Computed values

According to PBEsol, Ba$_{2}$AgAl$_{2}$O$_{6}$ [C2/m, #12] has a ΔH$_{f}$ of -2.4 eV/atom.